Simulation summary

formula & symmetry & experiment & theory & remark & bulk/shear modulus ratio & speed of sound (longitudinal) [km s⁻¹] & shear sound velocity [km s⁻¹] & average elastic wave velocity vm [km s⁻¹] & Debye characteristic temperature [K] & minimum lattice thermal conductivity [W/m·K] \\
\hline
manganese gallium chloride (MnGa2Cl8) & Pc, monoclinic & - & r²SCAN+U+rVV10 & - & 1.71 & 3.04 & 1.74 & 1.94 & 196 & 0.42 \\
C8H7O9Tb & P-1 & - & r²SCAN+rVV10 & - & 1.77 & 4.96 & 2.82 & 3.13 & 445 & 1.3 \\
LaY2Rh intermetallic & Pnma, orthorhombic & - & r2SCAN meta-GGA & metallic, and in good metals electrons carry most of the heat & 2.53 & 3.60 & 1.83 & 2.05 & 199 & 0.43 \\
CaMg5In6 intermetallic & Immm, orthorhombic & - & r2SCAN meta-GGA & metallic, and in good metals electrons carry most of the heat & 2.21 & 3.78 & 2.01 & 2.24 & 233 & 0.53 \\
YMnNi4 & F-43m & - & r2SCAN meta-GGA & metallic, and in good metals electrons carry most of the heat & 2.47 & 5.42 & 2.78 & 3.11 & 388 & 1.1 \\
Sr5Si2Sb & I4/mcm, tetragonal & - & r2SCAN meta-GGA & - & 1.33 & 4.31 & 2.64 & 2.92 & 270 & 0.52 \\
cadmium titanate & Pnma, orthorhombic & longitudinal speed of sound 7.22 km/s (perovskite structure, polycrystal, bulk density 6.331 g/cm3), transverse speed of sound 3.94 km/s (perovskite structure, polycrystal, bulk density 6.11 g/cm3) & r2SCAN meta-GGA & - & 2.15 & 7.37 & 3.95 & 4.41 & 591 & 1.7 \\
gadolinium cobalt germanide (GdCoGe) & Pnma, orthorhombic & - & r2SCAN meta-GGA & metallic, and in good metals electrons carry most of the heat & 1.35 & 4.26 & 2.60 & 2.87 & 324 & 0.76 \\
La2MgAg2 intermetallic & P4/mbm, tetragonal & - & r2SCAN meta-GGA & metallic, and in good metals electrons carry most of the heat & 3.63 & 3.39 & 1.52 & 1.71 & 168 & 0.39 \\
barium zinc indium germanide (Ba2Zn4In3Ge) & P-4m2, tetragonal & - & r2SCAN meta-GGA & metallic, and in good metals electrons carry most of the heat & 2.49 & 3.38 & 1.73 & 1.94 & 198 & 0.45 \\
ordered MgW0.5Mo0.5N2 & P-6m2, hexagonal & - & r2SCAN meta-GGA & - & 1.30 & 8.16 & 5.02 & 5.54 & 775 & 2.2 \\
ordered Sr3.5Ca0.5IrO6 & R32, rhombohedral & - & r2SCAN meta-GGA & - & 2.00 & 5.35 & 2.93 & 3.27 & 399 & 1.0 \\